Calculated properties

compound	space group	system	theory	remark	result
hexagonal GaN	-	K_{Ga}, charge 0, spin 1, about Cs symmetry, nucleus: Ga with 4 N at 1.92 to 1.94 Å, 1.94 Å from the atom with the most spin, mean of 2 alike	HSE06	the isotropic part lacks core polarization	A_iso(⁶⁹Ga) -45.9 MHz; ⁶⁹Ga anisotropic hyperfine parameter b (A∥ = a + 2b) -0.69 MHz
clean α-quartz SiO2(0001) with its dangling bonds closed by Si-O-Si linkages	-	reaction SiH2(NEt2)2 → SiH2(NEt2)* + NEt2* (dissociative adsorption), in-plane supercell area of 1.44 nm²	RPBE//r²SCAN+rVV10	r2SCAN+rVV10 missed its lab check on barriers; another bond may react more easily; may be largely strain; the saddle may be that of another motion	reverse barrier 0.03 eV
CH4* on Co/Si-terminated CoSi(100) precovered with 6.8 CH3/nm²	-	in-plane cell area 1.17 nm²	r²SCAN+rVV10//rev-vdW-DF2	the same calculation in rev-vdW-DF2 missed its lab check on clean surfaces; the slab's lower magnetic state isn't used	energy of adsorption (negative = exothermic) -0.21 eV; ΔΔE_ads vs. clean surface (positive = weaker binding) 0.09 eV
V_O near the interface of amorphous Al2O3 deposited on monolayer WSe2	-	4.8 Å from interface 1 in a-Al2O3, coordinated by 3 Al	HSE06+D3(BJ)	one site in one model; shallow levels aren't counted; includes a wider rearrangement of the stack; a lower structure may be missing	lowest-energy charge state when the Fermi level lies at the monolayer WSe2 valence-band edge 2 e; ground-state defect charge q with εF at the monolayer WSe2 conduction-band minimum 0.00 e
Ga-Zn-O in the amorphous phase (Ga:Zn at. ratio 2:1)	-	Ga atom (bonded to 4 O; 3.58 Å from the defect) at an O vacancy holding one H (charge +1; as H on metal; the missing O was bonded to 3 Ga; nearest metals Ga at 1.8 Å, Ga at 1.9 Å, Ga at 2.8 Å, Ga at 3.5 Å and Ga at 3.7 Å)	r2SCAN	such values missed their lab check; a learned potential made the glass; includes a lasting rearrangement of the glass	⁷¹Ga quadrupolar coupling constant C_Q 15.6 MHz; quadrupolar asymmetry parameter ηQ 0.27
monoclinic HfO2	-	Cu_{i}-Sn_{Hf} complex, charge state +3	r2SCAN	-	QTAIM charge of a single O atom 0.9 Å away from the defect centre -1.16 e; q_Bader(O) for one atom 2.1 Å from the defect center (lower of 2 distinct values at this distance) -1.34 e; Bader charge on a single O atom at 2.1 Å from the defect centre, the higher of 2 distinct values there -1.16 e; QTAIM charge of a single O atom 2.3 Å away from the defect centre -1.28 e; QTAIM charge of a single Hf atom 2.4 Å away from the defect centre 2.61 e; QTAIM charge of a single O atom 2.4 Å away from the defect centre -1.34 e
interstitial O near the interface of amorphous Al2O3 on amorphous SiO2	-	2.0 Å into the amorphous Al2O3 from interface 1, bonded to 1 Al + 1 O at charge +1, bonded to 3 Al at charge -2	HSE06	one site in one model; includes a wider rearrangement of the stack; not converged with the cell's size; its depth differs with its charge; this method missed its lab check; includes rebonding	mass-weighted distortion ΔQ (0/-2) 18.3 amu^½ Å
amorphous InGaZnO4 capped with amorphous HfO2	-	Hf atom (bonded to 5 O at 2.05 to 2.12 Å; 2.1 Å from the defect's centre; 1.3 Å into the amorphous HfO2 from the interface) at an O vacancy (charge 0; 1.8 Å into the amorphous HfO2 from the interface) in a stack	r²SCAN ΔSCF on HSE06 geometries	atoms' shifts narrowly missed their lab check; one small model of the interface; this charge may be bound only by the small cell; the frozen core made Hf's shifts 21% too large in test molecules	Hf 4f BE shift (reference: mean peak position inside the amorphous HfO2, defect absent) -0.57 eV
C-type Y2O3	-	Ge_{Y}, charge 0, spin 1/2, on the Y site with 6 O at a mean 2.28 Å, about C3 symmetry, nucleus: Y with 6 O at 2.26 to 2.31 Å, 5.17 Å from the atom with the most spin, mean of 3 alike	DD-PBE0 on HSE06 geometries	this charge is never the stable one	site spin magnetisation (Voronoi-cell integration) 0.000 electrons
Si-I	-	Ni_{i}-Zn_{Si} complex, ground-state structure at each charge state q	HSE06	the spin is unsure	P_min (q = 0), lowest principal value of the elastic dipole tensor Pij (P > 0 for expansion) 0.8 eV; intermediate eigenvalue of the elastic dipole tensor in charge state 0 (positive for lattice expansion) 0.8 eV; P1 in the 0 charge state (elastic dipole principal values ordered P1 ≥ P2 ≥ P3, positive for dilatation of the crystal) 9.5 eV
m-ZrO2	-	Ni_{Zr}, charge -2, spin 1, about C1 symmetry, nucleus: O with 3 Zr at 2.11 to 2.21 Å and 1 Ni at 2.21 Å, 2.21 Å from the atom with the most spin	HSE06	-	local p-channel spin population (PAW-sphere projection) 0.021 electrons
pristine Ru(0001)	-	loss peak (mostly the symmetric stretch of H bonded to Ru and Si) in the infrared difference spectrum (after less before, reacting groups only, field normal to the surface, 20 cm-1 line width) of the step SiH3* → SiH2* + H* (earlier: SiH4 dissociates at its bond to H), in-plane cell area of 1.0 nm²	r²SCAN+rVV10	not checked against measurements; other bonds also changed, which the equation doesn't show; the product may have lower forms	IIR lost per cell (one line of equal height) 14 km/mol
Si0.5Ge0.5 biaxially strained to match the underlying Si(001) substrate	-	Ge atom (bonded to 3 Si at 2.38 to 2.40 Å and 1 Ge at 2.43 Å; 3.8 Å from the defect's centre; 0.7 Å into the Si0.5Ge0.5 from the interface) at a Ge vacancy (charge 0; 3.5 Å into the Si0.5Ge0.5 from the interface) in a stack	HSE06 ΔSCF	atoms' shifts narrowly missed their lab check; one small model of the interface	ΔEB(Ge 2p) with respect to the mean EB inside the Si0.5Ge0.5 without the defect -0.11 eV
cyclic surface species cyclo[CH(SiH)CHCHCHCH] on the mixed silicon/titanium-terminated Ti5Si3(0001) face	-	-	rev-vdW-DF2	this method missed its lab check; the program warned about an electronic state; some starts fell apart, so it may be short-lived	formation energy referenced to gas-phase SiH4, CH4 and H2 3.94 eV
reaction Rh(MeCp)(chd)* + H* → Rh(chd)* + MeCpH* on Rh(100)	-	MeCpH: 1-methylcyclopentadiene, chd: 1,3-cyclohexadiene	harmonic transition-state theory on RPBE//rev-vdW-DF2	an adsorbed state has a lower form, perhaps behind a barrier; the path may rise further; only an estimate, as no saddle converged	log10 of the forward rate constant in s⁻¹ at 200 °C, per site at unit coverages 10.0; log10 of the forward rate constant in s⁻¹ at 300 °C, per site at unit coverages 10.5; log10 of the forward rate constant in s⁻¹ at 400 °C, per site at unit coverages 10.8
HCOOH* → HCO* + OH* step on acac-precovered Ir(111) (3.1 acac nm⁻²)	-	1.61 nm² cell, acac: acetylacetonate	r²SCAN+rVV10//rev-vdW-DF2	the same calculation in rev-vdW-DF2 missed its lab check on clean surfaces' barriers; the layer has a lower arrangement that the search missed; counts from the reactant's rearranged layer; the top may be too high, as its layer is in a higher form than the reactant's; the search may have missed a lower arrangement of the layer; it binds differently on the clean surface; the clean surface's cell may differ in width	transition-state energy relative to that on the clean surface, both referenced to the gas phase 0.46 eV
cubic ordered Ga0.25Al0.75P	P-43m, cubic	Au_{Ga}, atomically ordered alloy	DD-RSH-CAM	-	shortest Au–P separation, defect charge 0 2.41 Å; off-center displacement of Au (charge state 0) 0.14 Å; shortest Au–P separation, defect charge -1 2.44 Å; off-center displacement of Au (charge state -1) 0.02 Å; shortest Au–P separation, defect charge -2 2.44 Å; off-center displacement of Au (charge state -2) 0.01 Å
(0001) GaN capped with Al2O3	-	N atom (bonded to 3 Ga at 1.84 to 1.85 Å; 2.1 Å from the defect's centre; 6.2 Å into the GaN from the interface at the N face (000-1) of GaN) at a Ga vacancy (charge -3; 6.1 Å into the GaN from the interface at the Ga face (0001) of GaN) in a stack	r²SCAN ΔSCF on HSE06 geometries	atoms' shifts narrowly missed their lab check; one small model of the interface; the glass has partly ordered	EB(N 1s, with defect) − EB(N 1s, same atom without defect) -2.49 eV
gas-phase ligand exchange WO2Cl2 + (CH3)2NNH2 → WO2(CH3N(CH3)NH)Cl + HCl	-	-	CCSD(T)//ωB97X-D3(BJ)	the same calculation in ωB97M-V missed its lab check on transition metals' reaction enthalpies	298 K reaction enthalpy -12.8 kJ/mol
wurtzite AlN	P63mc, hexagonal	S_{N}-C_{N} complex, ground-state structure at each charge state q	r2SCAN	not checked against measurements	V_rel (q = 0) 16.1 Å3; dE_f/dε for biaxial strain in the (001) plane, tension positive, q = 0 -340 meV/%; strain coefficient of the formation energy for uniaxial stress along [100], tension positive, charge state q = 0 -121 meV/%
substrate-free ZrO2 film 6 cation layers thick, cut parallel to the (001) plane of the monoclinic P21/c crystal	-	dopants in the second cation layer: 2 Nd for Zr and 1 O vacancy in a bare 2×1 cell of 54 Å²	LDA on r²SCAN+rVV10 geometries	the same calculation in r2SCAN+rVV10 missed its lab check; includes a lasting rearrangement of the host; the doped film is only metastable with the dopants in the middle; includes a rearrangement of a face with the dopants in the middle	segregation energy relative to the film midplane, with E_seg < 0 meaning segregation is favourable -0.522 eV per Nd
4H-SiC	-	Sc_{Si}-Mg_{Si} complex, 4H polytype, charge 0, spin 3/2, on the hexagonal site of Si and the quasi-cubic site of Si, about Cs symmetry, nucleus: Sc with 4 C at 2.10 to 2.15 Å, part of the defect, 2.1 Å from the atom with the most spin	DD-PBE0 on HSE06 geometries	not checked against measurements; the ground state is unsure	⁴⁵Sc quadrupolar coupling constant CQ 9.33 MHz
C	Fd-3m	O on C's site next to a vacancy of C, net spin 0 μB at charge +2 and 1 μB at charge +1	HISS	may be a broken-symmetry spin state; such values missed their lab check	reorganization energy in charge state +2, from the optimized geometry of charge state +1 0.13 eV; Huang–Rhys factor for lattice relaxation after the charge-state change +1 → +2, evaluated in charge state +2 1.5; ħΩ (charge +2, +2/+1 configuration coordinate) 83 meV; reorganization energy in charge state +1, from the optimized geometry of charge state +2 0.14 eV; Huang–Rhys factor for lattice relaxation after the charge-state change +2 → +1, evaluated in charge state +1 1.6; ħΩ (charge +1, +2/+1 configuration coordinate) 87 meV
adlayer of CH on the Al-terminated (100) surface of NiAl	-	in-plane cell area 1.0 nm²	optB88-vdW//rev-vdW-DF2	not checked against measurements	E_form per adsorbate (mean, 1.0 nm⁻², reference states CH4(g), H2(g)) 0.56 eV; E_form per adsorbate (mean, 4.0 nm⁻², reference states CH4(g), H2(g)) 0.89 eV; E_form per adsorbate (mean, 8.0 nm⁻², reference states CH4(g), H2(g)) 1.10 eV; E_form per adsorbate (mean, 9.0 nm⁻², reference states CH4(g), H2(g)) 1.11 eV; E_form per adsorbate (mean, 10.0 nm⁻², reference states CH4(g), H2(g)) 1.36 eV; E_form per adsorbate (mean, 12.1 nm⁻², reference states CH4(g), H2(g)) 1.69 eV
orthorhombic Si2CN4	Aea2, orthorhombic	Gd_{C}	HSE06	a charge may not be stable; the host's gap may be too narrow; not checked against measurements; 4f levels left out	E(2+/+) - E_VBM 1.67 eV; E_CBM - E(2+/+) 4.12 eV; E(+/0) - E_VBM 1.88 eV; donor ionization energy (+/0) 3.91 eV
amorphous Si3N4 slab bearing 4.3 NH2 and 4.3 NH per square nanometer of surface	-	etch step (*N)2Si(OH)2 + H2O(g) + H2O(g) → (*N)Si(OH)3 + *NH + H2O(g) (H2O breaking the Si-N back bond, with a second H2O as the proton's relay; once the site has reacted with 1 H2O), reacting Si: initial d(Si-O) = 1.65, 1.66 Å, d(Si-N) = 1.74, 1.74 Å, 1.74 Å bond broken, 1.16 nm² supercell	RPBE//r²SCAN+rVV10	not checked against measurements; a better way to the gas may need less; its edge-sharing tetrahedra may be unusually reactive; one patch of a glass that a learned potential made; one site of one small amorphous model; the surface is metastable, as it has a lower form	desorption energy E_des of the volatile product 0.02 eV
corundum (Al2O3)	-	La_{Al}-Cl_{O} complex, charge +1, atom: O with 4 Al at 1.89 to 2.13 Å and 1 La at 2.68 Å, 2.7 Å from the defect	PBEsol ΔSCF on r²SCAN geometries	such values missed their lab check	O 1s core-level shift relative to the perfect crystal 0.37 eV
trigonal Ni2Al3	P-3m1, trigonal	vacancy-mediated migration of Fe, Ni-substitutional, in a pair with V_Ni, rich limits at Δμi = 0 or zero vacancy formation energy, whichever is reached first, without other compounds	r2SCAN	this method missed its lab check; the whole cell distorts, so it may depend on the cell's size; diffusion in real samples may be far faster	Ea for diffusion, equilibrium cv, Ni-rich 4.46 eV; Ea for diffusion, equilibrium cv, Al-rich 2.86 eV
reaction Ni(dmap)2* → Ni(dmap)* + dmap* on Ni/Si-terminated NiSi(111) precovered with 2.6 N(CH3)2 per nm²	-	1.54 nm² cell, dmap: 1-dimethylamino-2-propoxide	RPBE//rev-vdW-DF2	the layer rearranges into a higher form than its reference, and a lower one may exist; the clean surface was searched harder than the layer	transition-state energy relative to that on the clean surface, both referenced to the gas phase 3.14 eV
In-Ga-O in the amorphous phase (In:Ga at. ratio 1:5)	-	H atom (neighbours In at 1.89 Å (which has 4 O), In at 2.01 Å (5 O); nearest O at 2.40 and 2.51 Å) at an O vacancy holding one H (charge -1; as H on metal; the missing O was bonded to 1 In and 2 Ga; nearest metals Ga at 1.6 Å, In at 1.7 Å, Ga at 2.2 Å, Ga at 3.3 Å and In at 3.4 Å)	r2SCAN	such values missed their lab check, which had only other elements; a learned potential made the glass; metals trap two of the electrons, and in HSE06 such forms are almost never as stable as charge +1; includes a lasting rearrangement of the glass	C_Q (e²qQ/h) of ²H 0.036 MHz; quadrupolar asymmetry parameter ηQ 0.80
ZrSiO4	I41/amd	La on Zr's site next to N on O's site, in its lowest form at each charge	HSE06	the pair may not be bound; the supercell may bias an open shell's anisotropy; not checked against measurements	strain derivative of the defect formation energy, dE_f/dε, for biaxial tension in the (001) plane, q = -1, EF at the VBM -363 meV/%; strain derivative of the defect formation energy for uniaxial stress along [100] (tensile strain positive), charge state -1, EF at the VBM, minimum over defect orientations -189 meV/%; max ∂E_form/∂ε for [100] uniaxial stress, tension positive, maximum taken over orientations, charge state q = -1, εF = VBM -158 meV/%
interstitial H near the a-Al2O3/a-Si3N4 interface	-	d = 3.8 Å from interface 2 into a-Si3N4, bonding: 1 N (q = +1), 1 Si (q = -1)	HISS	one site in one model; a metastable level in HSE06; its rebonding leaves an atom further out short of a bond; the H stays a proton, with its electrons on the stack's own atoms; the same calculation in HSE06 missed its lab check	(+1/0) charge transition level above the VBM of amorphous Si3N4 3.77 eV